| crystal | system | method | remark | result |
|---|---|---|---|---|
| CHCHO(ads) → C2H2(ads) + O(ads) on the Ru(10-15) surface | - | rev-vdW-DF2 | this method missed its lab check | activation barrier from the adsorbed reactant 0.60 eV |
| MoO2Cl2* → MoOCl2* + O* on Mo(110) precovered with 10.7 NH/nm² | surface cell area 1.12 nm² | rev-vdW-DF2 | this method missed its lab check on clean surfaces' barriers; the layer rearranges into a higher form than its reference, and a lower one may exist | activation barrier from the adsorbed reactant 0.99 eV; energy of the transition state relative to the gas-phase reactant -1.74 eV; energy of the transition state less that on the clean surface, both relative to the gas 2.96 eV |